Simulation summary

- ScAl7N8 (space group Cm, No. 8), Ti interstitial, an ordered alloy: r2SCAN with HSE06 band edges (remark: a lower state may be missing; less sure for a partly filled d or f shell; an unsure finite-size correction; the host's gap may be too narrow) transition level above valence band (+4/+3) 1.44 eV, transition level below conduction band (+4/+3) 3.91 eV, transition level above valence band (+3/+2) 2.42 eV, transition level below conduction band (+3/+2) 2.92 eV
- amorphous In-Ga-Zn oxide (In:Ga:Zn = 1:3:6), O atom (bonded to 1 In, 1 Ga and 2 Zn; 3.75 Å from the defect) at interstitial H (charge -1; as a hydroxyl; nearest metals Ga at 2.4 Å, Zn at 2.5 Å, Zn at 2.6 Å, Zn at 2.7 Å and Ga at 2.9 Å): r²SCAN (remark: not checked against measurements; a learned potential made the glass; metals trap two of the electrons, and in HSE06 such forms are almost never as stable as charge +1; includes a lasting rearrangement of the glass; without the cell's charged background, about 0.2 eV higher per unit of positive charge; with the core hole its sign may differ) initial-state O 1s binding-energy shift (relative to its element's mean in the defect-free film) 0.31 eV, initial-state O 1s binding-energy shift (relative to the same atom without the defect) 0.06 eV
- famatinite Cu3SbS4, r2SCAN structure: r2SCAN + SOC (remark: it has a gap, or nearly one, in some functional, so may be no metal) product ρλ of resistivity and mean free path (constant mean free path, along a) 123 ×10⁻¹⁶ Ω m², product ρλ of resistivity and mean free path (constant mean free path, along c) 152 ×10⁻¹⁶ Ω m², product ρλ of resistivity and mean free path (constant mean free path, from the conductivity's mean over directions) 131 ×10⁻¹⁶ Ω m²
- the reaction Ta(HBr)NBr2* → TaNBr2* + HBr* on N-terminated ε-TaN(10-11): optB88-vdW//rev-vdW-DF2 (remark: the same calculation in rev-vdW-DF2 missed its lab check; no saddle, as the path falls straight to the products) energy of the proposed path's top above the adsorbed reactant 0.00 eV
- Mo(110) slab with a p(2×1) array of O adatoms in threefold-coordinated hollows (½ monolayer), N atom (bonded to 2 H and N, and to Mo of the surface; one of 2 alike) of intact adsorbed N2H4, coverage 0.89 per nm²: r2SCAN+rVV10 bond length N-H 1.02 Å, bond length N-N 1.46 Å, bond length N-Mo (to the surface) 2.34 Å, height above the adsorbate-free surface's top heavy atom 1.1 Å
- HNMe2 adsorbed on bare bixbyite In2O3(111), coverage 0.56 per nm², intact: rev-vdW-DF2//r2SCAN+rVV10 adsorption energy (negative if bound) -1.21 eV
- TiSi2 (space group Fddd), cleavage on the (001) plane, C54 structure, axes b < a < c, cut between atomic planes 2.13 Å apart, with Ti and Si outermost on both sides: RPBE on rescaled r2SCAN geometries (remark: not checked against measurements) relaxed work of separation (both faces together, in the 1×1 cell) 3.50 J/m², rigid work of separation (both faces together, unrelaxed) 3.53 J/m², peak traction (in rigid separation, estimated at r2SCAN's peak opening) 32.2 GPa
- freestanding 1T-HfS2 monolayer with one S adatom: HSE (remark: one charge is never the lowest in HSE06 (negative U); such values missed their lab check) transition level above valence band (0/-1) 2.69 eV, transition level below conduction band (0/-1) -0.51 eV, transition level relative to the vacuum level (0/-1) -4.37 eV